* initially clean GaAs(110) with 0.7 adsorbed HBr molecules per nm², 1.35 nm² cell: r2SCAN+rVV10 (remark: from a provisional projection) mean H-As ICOHP for added H bonded to 1 As -6.02 eV, ⟨ICOBI⟩(H–As), added H, CN_As = 1 0.95